{"formula": "Ca3PbSe4", "sg": "Pmmm", "xc": "r2SCAN", "bulk modulus [GPa]": 52}
{"formula": "ordered CdTe0.25Se0.75", "sg": "Pmm2", "xc": "r2SCAN", "bulk modulus [GPa]": 48}
{"formula": "Cs2CoO3", "sg": "Cmcm", "xc": "r2SCAN+U", "bulk modulus [GPa]": 36}
{"formula": "Cu2MoBr6", "sg": "C2/m", "xc": "r2SCAN+rVV10", "bulk modulus [GPa]": 24}